Relaxed structures from a DFT study of these cases:
- interstitial Cl in Hf2Si (I4/mcm)
- off-center Cl on Hf's site in Hf2Si (I4/mcm)
- Cl on Si's site in Hf2Si (I4/mcm)

They can include metastable forms and reference structures, such as a clean host or a free molecule. Learned potentials proposed many of the starting structures, and made any amorphous part.

A periodic cell (ClHf128Si64), relaxed in r2SCAN:
193
Lattice="-13.1119 0 -10.3484 0 13.1119 -10.3484 0 -13.1119 -10.3484" pbc="T T T"
Hf -12.088 2.248 -28.458
Hf -12.082 -2.253 -25.873
Hf -8.81 -1.026 -25.865
Hf -10.868 1.029 -25.869
Hf -12.09 4.3 -25.865
Si -13.098 -6.56 -24.582
Si -9.83 -3.279 -24.58
Si -6.56 0.001 -24.57
Si -9.842 3.277 -24.571
Hf -10.858 -7.58 -23.282
Hf -12.069 -4.321 -23.284
Hf -7.585 -2.251 -23.284
Hf -10.864 -1.031 -23.287
Hf -4.306 -1.028 -23.282
Hf -8.811 1.028 -23.281
Hf -12.089 2.243 -23.28
Hf -5.53 2.254 -23.276
Hf -7.586 4.308 -23.282
Hf -10.861 5.529 -23.283
Hf -12.082 8.803 -23.282
Si -13.105 -6.563 -21.987
Si -9.831 -3.281 -21.993
Si -6.559 0.001 -21.993
Si -9.837 3.281 -21.993
Si -13.109 6.553 -21.993
Hf -12.087 -8.809 -20.693
Hf -8.809 -7.584 -20.695
Hf -10.862 -5.531 -20.695
Hf -7.583 -4.305 -20.7
Hf -12.057 -2.256 -20.687
Hf -5.529 -2.251 -20.705
Hf -8.809 -1.028 -20.704
Hf -2.252 -1.03 -20.699
Hf -10.853 1.036 -20.7
Hf -4.308 1.026 -20.699
Hf -7.586 2.255 -20.703
Hf -12.083 4.307 -20.7
Hf -5.527 4.312 -20.698
Hf -8.803 5.533 -20.7
Hf -10.857 7.587 -20.7
Hf -12.078 10.863 -20.698
Si -9.843 -9.832 -19.397
Si -13.11 -6.565 -19.397
Si -6.563 -6.554 -19.403
Si -9.832 -3.285 -19.403
Si -3.275 -3.289 -19.416
Si -6.567 0.003 -19.416
Si -0.001 -0.001 -19.404
Si -9.833 3.288 -19.409
Si -3.279 3.277 -19.404
Si -13.102 6.557 -19.409
Si -6.554 6.563 -19.406
Si -9.827 9.835 -19.406
Si -13.04 0.025 -19.339
Hf -8.817 -12.081 -18.099
Hf -7.61 -8.787 -18.099
Hf -10.866 -7.588 -18.104
Hf -4.313 -7.566 -18.093
Hf -8.813 -5.535 -18.114
Hf -12.065 -4.332 -18.099
Hf -5.531 -4.318 -18.125
Hf -7.596 -2.253 -18.125
Hf -1.024 -2.257 -18.123
Hf -10.844 -1.035 -18.093
Hf -4.31 -1.032 -18.14
Hf -8.817 1.039 -18.128
Hf -2.253 1.025 -18.116
Hf -12.072 2.264 -18.097
Hf -5.535 2.254 -18.123
Hf -7.583 4.314 -18.116
Hf -1.03 4.302 -18.11
Hf -10.856 5.534 -18.114
Hf -4.306 5.528 -18.111
Hf -8.797 7.593 -18.113
Hf -12.076 8.807 -18.116
Hf -10.862 12.084 -18.111
Si -3.271 -3.307 -16.853
Si -6.585 0.007 -16.853
Si -9.843 -9.835 -16.808
Si -6.567 -6.557 -16.816
Si -9.835 -3.289 -16.816
Si -13.094 0.008 -16.788
Si -0.001 -0.003 -16.825
Si -9.834 3.289 -16.821
Si -3.281 3.277 -16.825
Si -13.101 6.556 -16.821
Si -6.552 6.561 -16.819
Si -9.829 9.838 -16.819
Hf -5.582 -2.304 -15.64
Hf -7.596 -10.86 -15.51
Hf -5.532 -8.799 -15.51
Hf -8.812 -7.585 -15.516
Hf -2.238 -7.582 -15.516
Hf -4.309 -5.555 -15.547
Hf -10.863 -5.534 -15.516
Hf -7.606 -4.328 -15.534
Hf -1.013 -4.321 -15.544
Hf -12.077 -2.254 -15.51
Hf -8.833 -1.031 -15.547
Hf -2.247 -1.043 -15.545
Hf -10.86 1.04 -15.516
Hf -4.321 1.031 -15.545
Hf -1.034 2.244 -15.532
Hf -7.599 2.265 -15.544
Hf -12.08 4.31 -15.523
Hf -5.531 4.308 -15.524
Hf -8.803 5.534 -15.528
Hf -2.249 5.522 -15.521
Hf -10.856 7.587 -15.528
Hf -4.304 7.58 -15.517
Hf -7.582 8.808 -15.523
Hf -5.526 10.864 -15.52
Si -3.243 -3.359 -14.297
Si -6.637 0.035 -14.297
Si -3.276 -9.828 -14.219
Si -6.558 -6.556 -14.229
Si -9.834 -3.28 -14.229
Si -13.106 0.002 -14.219
Si -0.006 -0.005 -14.231
Si -9.838 3.292 -14.233
Si -3.283 3.272 -14.231
Si -0.001 6.548 -14.223
Si -6.557 6.559 -14.231
Si -3.277 9.83 -14.222
Hf -4.507 -1.229 -13.343
Hf -5.526 -4.315 -12.95
Hf -1.006 -2.284 -12.963
Hf -7.593 -2.248 -12.95
Hf -2.245 1.033 -12.985
Hf -5.562 2.272 -12.963
Hf -2.251 -12.085 -12.932
Hf -1.025 -8.805 -12.932
Hf -4.307 -7.587 -12.931
Hf -2.232 -5.561 -12.946
Hf -8.801 -5.523 -12.933
Hf -10.865 -1.029 -12.931
Hf -8.839 1.046 -12.946
Hf -12.083 2.253 -12.932
Hf -7.599 4.321 -12.936
Hf -1.035 4.3 -12.932
Hf -4.309 5.525 -12.938
Hf -8.805 7.585 -12.936
Hf -2.25 7.579 -12.933
Hf -5.529 8.805 -12.935
Hf -1.024 10.86 -12.927
Si -3.24 -3.359 -11.68
Si -6.637 0.038 -11.68
Si -3.277 -9.833 -11.64
Si -6.554 -6.55 -11.643
Si -9.828 -3.276 -11.643
Si -0.002 -0.009 -11.644
Si -9.841 3.285 -11.639
Si -3.287 3.276 -11.644
Si -6.559 6.559 -11.645
Si -3.277 9.831 -11.645
Cl -3.641 -0.363 -11.443
Hf -7.572 -4.294 -10.354
Hf -5.475 -2.197 -10.393
Hf -2.242 5.537 -10.351
Hf -4.306 7.58 -10.355
Hf -1.023 8.804 -10.355
Hf -1.029 -10.863 -10.347
Hf -2.246 -7.588 -10.347
Hf -4.305 -5.532 -10.349
Hf -1.006 -4.325 -10.338
Hf -8.81 -1.027 -10.349
Hf -10.866 1.032 -10.347
Hf -7.603 2.272 -10.338
Hf -1.026 2.252 -10.32
Hf -5.534 4.333 -10.338
Hf -1.98 -1.179 -10.124
Hf -4.457 1.298 -10.124
Si -3.277 -3.292 -9.029
Si -6.57 0.001 -9.029
Si -3.253 3.35 -8.991
Hf -2.247 -5.539 -7.751
Hf -5.525 -4.3 -7.761
Hf -7.578 -2.247 -7.761
Hf -2.239 7.573 -7.779
Hf -0.979 -2.282 -7.677
Hf -4.301 -1.023 -7.714
Hf -2.24 1.038 -7.741
Hf -5.56 2.299 -7.677
Hf -1.014 4.318 -7.749
Si -0.001 -6.565 -6.459
Si -3.274 -3.285 -6.45
Si -6.563 0.004 -6.45
Si -3.27 3.296 -6.44
Hf -1.026 -4.318 -5.161
Hf -2.248 -1.026 -5.155
Hf -4.304 1.03 -5.155
Hf -1.021 2.257 -5.156
Si 0.001 0.001 -1.291
